DFT results

Calculations on intermetallic Y2Pt5Ga (I4mm, no. 107) with r2SCAN meta-GGA yield a mean atomic volume of 17.9 A^3/atom.